Calculated properties

At the r²SCAN level, Li4Ag7Cd in P-1 shows a modulus of elasticity in shear of 22 GPa and an E of 60 GPa.
According to r2SCAN+U, FeLiK2O3 in Cmme has a modulus of elasticity in shear of 24 GPa and an E of 63 GPa.
At the r2SCAN+rVV10 level, Ca2Rb2Si3O9 in Pc shows a modulus of elasticity in shear of 29 GPa and an E of 76 GPa.
At the r2SCAN+rVV10 level, Al2Hf3 in P42/mnm shows a modulus of elasticity in shear of 77 GPa and an E of 192 GPa.
At the r²SCAN level, RhY2Ge in P21/m shows a modulus of elasticity in shear of 30 GPa and an E of 81 GPa.
According to r2SCAN+rVV10, tricalcium dinitride in Ia-3 has a modulus of elasticity in shear of 36 GPa and an E of 93 GPa.
According to r²SCAN, ZnZr2N in Cmcm has a modulus of elasticity in shear of 93 GPa and an E of 232 GPa.
At the r²SCAN level, AgCaP in P-62m shows a modulus of elasticity in shear of 45 GPa and an E of 112 GPa.
At the r²SCAN level, ZrV2Al4 in I4/mmm shows a modulus of elasticity in shear of 99 GPa and an E of 233 GPa.
According to r²SCAN, zinc fluorotitanate in R-3 has a modulus of elasticity in shear of 29 GPa and an E of 59 GPa.
According to r2SCAN+rVV10, Al31ReSb8As24 in R3m has a modulus of elasticity in shear of 40 GPa and an E of 101 GPa.
At the r²SCAN level, orthorhombic iron tetraboride shows a modulus of elasticity in shear of 206 GPa and an E of 498 GPa.
According to PBEsol, Sc4Sr3O9 in R3 has a modulus of elasticity in shear of 61 GPa and an E of 158 GPa.
According to r²SCAN, MoSn7O16 in P-1 has a modulus of elasticity in shear of 105 GPa and an E of 273 GPa.
According to r²SCAN, Al7CuSr2 in P-4m2 has a modulus of elasticity in shear of 35 GPa and an E of 89 GPa.
According to r2SCAN+rVV10, NdLi3Te3 in R-3 has a modulus of elasticity in shear of 18 GPa and an E of 45 GPa.